Simulation summary

Formula, Case, Functional, Remark, O K-edge absorption onset at a cross section of 0.25 Mb [eV], Centroid energy of the O K-edge absorption spectrum between 528 and 548 eV [eV], O K-edge NEXAFS peak position (1st of 5) [eV], O K-edge XAS peak position (peak 2 of 5) [eV], Photon energy at the 3rd of 5 O K-edge absorption maxima [eV], Location of the 4th of 5 maxima in the O K-edge absorption cross-section [eV]
amorphous InGaZnO4, "O atom (neighbours Zn at 1.98 Å (which has 4 O), In at 2.08 Å (5 O), In at 2.13 Å (4 O), Ga at 2.32 Å (4 O); 2.23 Å from the defect) at an O vacancy (charge 0; the missing O was bonded to 1 In, 2 Ga and 1 Zn; nearest metals Ga at 1.5 Å, Ga at 1.7 Å, Zn at 2.2 Å, In at 2.4 Å and Ga at 3.5 Å), 1 eV broadening, energy scale calibrated to ZnO's measured peak", LAK with a full core hole on r2SCAN geometries, such values missed their lab check; a learned potential made the glass, 531.15, 538.15, 533.0, 535.7, 537.2, 538.8